With r2SCAN, we obtain for the (101̄0) surface of hexagonal Sn₃Au₂RhNa₃ (space group #189) a WF of 3.1 eV. With r²SCAN+U+rVV10, we obtain for rhombohedral manganese(II) hexafluoroarsenate (space group #148) a density of 3.91 g/cm³ and an energy relative to the most stable decomposition products of -56 meV per atom. With HSE06, we obtain for monoclinic NiBiNaTeO₆ (space group #7) a magnetic moment per atom of 0.0 μB/atom. With PBE0, we obtain for tetragonal PaTl₃F₈ (space group #140) a V/N of 20 Å3/atom. With r2SCAN, we obtain for stannite-type InZn₂CuSe₄ a compression modulus of 63 GPa. Calculations on cubic sodium arsenide (space group #225) with the study of doping limits (r²SCAN+rVV10, against HSE06's band edges) yield an n-type doping limit (E_CBM − EF) of 0.33 eV. With derived from HSE06, and from the study of doping limits (r²SCAN+rVV10, against HSE06's band edges), we obtain for orthorhombic TaCuRb₂Te₄ (space group #70) a Fermi energy range ΔEF between the two doping limits of 1.97 eV. With r²SCAN+rVV10, we obtain for Ac2AsP (space group R-3m) a compression modulus of 69 GPa.